crystal; system; functional; remark; equilibrium charge state for EF = E_VBM of a-InGaZn4O7 [e]; defect charge state with the Fermi level at the conduction band edge of amorphous InGaZn4O7 [e]
regular O atom (as a self-trapping site) near the interface of amorphous HfO2 on amorphous InGaZn4O7; 2-coordinated site (all Hf) in amorphous HfO2, 3.7 Å away from interface 1; HSE06; "one site in one model; shallow levels aren't counted"; 2; 0.00
C_O-H complex near the a-Al2O3/a-InGaZn4O7 interface; at a depth of 6.6 Å in amorphous InGaZn4O7 from interface 1; HISS; "one site in one model; shallow levels aren't counted; the passivant doesn't stay bonded at the defect; includes a wider rearrangement of the stack; its depth differs with its charge"; 7; -1